First-principles data

In-Zn-O in the amorphous phase (In:Zn at. ratio 2:1), In atom (neighbours O at 2.13, 2.14, 2.18, 2.23 and 2.24 Å; H at 1.95 Å; nearest metal Zn at 3.29 Å; 1.95 Å from the defect) at an O vacancy holding one H (charge -1; as H on metal; the missing O was bonded to 4 In; nearest metals In at 2.0 Å, In at 2.2 Å, In at 2.3 Å, In at 2.6 Å and Zn at 3.5 Å) by r2SCAN (remark: such values missed their lab check, which had only other elements; a learned potential made the glass; it may ionize in a larger cell; metals trap two of the electrons, and in HSE06 such forms are almost never as stable as charge +1) -> C_Q(¹¹⁵In) -175 MHz, EFG asymmetry parameter η 0.72
In-Ga-O in the amorphous phase (In:Ga at. ratio 2:1), In atom (bonded to 5 O at 2.07 to 2.25 Å), defect-free, quenched sample 5 by r2SCAN (remark: such values missed their lab check, which had only other elements; a learned potential made the glass) -> C_Q(¹¹⁵In) 203 MHz, EFG asymmetry parameter η 0.60
In-Ga-O in the amorphous phase (In:Ga at. ratio 1:5), In atom (bonded to 5 O; 3.68 Å from the defect) at an O vacancy holding one H (charge -1; as H on metal; the missing O was bonded to 3 Ga; nearest metals Ga at 1.8 Å, Ga at 1.8 Å, Ga at 2.0 Å, Ga at 3.3 Å and Ga at 3.6 Å) by r2SCAN (remark: such values missed their lab check, which had only other elements; a learned potential made the glass; metals trap two of the electrons, and in HSE06 such forms are almost never as stable as charge +1) -> C_Q(¹¹⁵In) -275 MHz, EFG asymmetry parameter η 0.51
amorphous indium gallium zinc oxide with an atomic ratio of In:Ga:Zn = 2:1:2, In atom (bonded to 5 O; to 4 O without the defect; 2.92 Å from the defect) at interstitial H (charge -1; as a hydroxyl; nearest metals Ga at 2.3 Å, Zn at 2.4 Å, In at 2.9 Å, Zn at 3.1 Å and In at 3.3 Å) by LAK on r²SCAN geometries (remark: such values missed their lab check, which had only other elements; a learned potential made the glass; the structure isn't a minimum in HSE06; metals trap two of the electrons, and in HSE06 such forms are almost never as stable as charge +1; includes a lasting rearrangement of the glass; the sign means little, as η is near 1) -> C_Q(¹¹⁵In) -289 MHz
In-Zn-O in the amorphous phase (In:Zn at. ratio 5:1), In atom (bonded to 6 O; 3.76 Å from the defect) at interstitial H (charge +1; as a hydroxyl; nearest metals Zn at 2.4 Å, In at 2.7 Å, In at 2.8 Å, In at 3.0 Å and In at 3.5 Å) by LAK on r²SCAN geometries (remark: such values missed their lab check, which had only other elements; a learned potential made the glass) -> C_Q(¹¹⁵In) -279 MHz
amorphous indium gallium zinc oxide with an atomic ratio of In:Ga:Zn = 1:3:6, In atom (neighbours O at 2.10, 2.13, 2.17 and 2.20 Å; H at 1.87 Å; nearest metal Ga at 3.24 Å; 1.86 Å from the defect) at an O vacancy holding one H (charge +1; as H on metal; the missing O was bonded to 3 In and 1 Zn; nearest metals In at 2.2 Å, In at 2.5 Å, Zn at 2.5 Å, In at 2.5 Å and In at 3.0 Å) by r2SCAN (remark: such values missed their lab check, which had only other elements; a learned potential made the glass) -> C_Q(¹¹⁵In) 175 MHz, EFG asymmetry parameter η 0.80
amorphous indium gallium zinc oxide with an atomic ratio of In:Ga:Zn = 2:1:3, In atom (bonded to 6 O at 2.05 to 2.22 Å), defect-free, quenched sample 7 by HSE06 on r²SCAN geometries (remark: such values missed their lab check, which had only other elements; a learned potential made the glass) -> C_Q(¹¹⁵In) -166 MHz
In-Ga-O in the amorphous phase (In:Ga at. ratio 1:2), In atom (with a share of the trapped electrons; neighbours O at 2.19, 2.20, 2.23, 2.27 and 2.29 Å; nearest metal In at 2.83 Å; 2.08 Å from the defect) at an O vacancy holding one H (charge -1; as H on metal; the missing O was bonded to 2 In and 2 Ga; nearest metals In at 1.8 Å, Ga at 2.0 Å, In at 2.1 Å, Ga at 2.5 Å and Ga at 3.7 Å) by r2SCAN (remark: such values missed their lab check, which had only other elements; a learned potential made the glass; metals trap two of the electrons, and in HSE06 such forms are almost never as stable as charge +1) -> C_Q(¹¹⁵In) -192 MHz, EFG asymmetry parameter η 0.77